* Co8 Fe1 (I4/mmm, tetragonal), (301)-oriented surface: r2SCAN (remark: on (301), next to Co) barrier to splitting adsorbed H2 in r2SCAN 0.06 eV, energy of H2's fragments side by side in r2SCAN -1.29 eV, transition-state energy for splitting H2 in r2SCAN -0.26 eV